Computed values

[DFT (PBE)] Mg3Pt2Al (Fd-3m, no. 227), Pt-site Cu, 1/8 substitution (remark: doubtful: it includes the strain energy of another functional's geometry): substitution energy = 1.80 eV